Ir3In (Pm-3m) by SG4 => density of states within about 0.2 eV of the Fermi energy 1.029 states/eV per atom, Voigt–Reuss–Hill shear modulus 98.89 GPa, modulus of elasticity (Hill average) 265.9 GPa, C11 358.4 GPa, C12 247.6 GPa, C44 145.7 GPa
Sn3S2Se2Te2 (P3m1) by HSE06+D3(BJ) => computed bandgap 0.00 eV